1. shorted MFM stack of IrAl(110)/o-ZrO2(001) (Pca21)/IrAl(110), 8 cation planes thick, CsCl-type IrAl strained to fit the film, abrupt single-domain model, polarization counted from cubic fluorite, polarized from bottom to top, with one O moved from the film's outermost layer into the electrode at the top interface, one per 80 Å², neutral cell: PBEsol with a finer k-mesh on r²SCAN+rVV10 geometries (remark: the same calculation in r2SCAN+rVV10 missed its lab check) energy change on moving that oxygen atom into the electrode 3.13 eV
2. (001)-oriented polar orthorhombic ZrO2 (space group Pca2_1) between short-circuited titanium-terminated TiN(111) electrodes, 8 cation planes thick, rock-salt TiN strained to fit the film, abrupt single-domain model, polarization counted from cubic fluorite, polarized from bottom to top, with one O moved from the film's outermost layer into the electrode at the top interface, one per 80 Å², neutral cell: spin-polarized r²SCAN+rVV10 on geometries relaxed without spin (remark: the same calculation in r2SCAN+rVV10 missed its lab check; an electrode reconstructed; the defect may be spread over several sites) energy change on moving that oxygen atom into the electrode -0.41 eV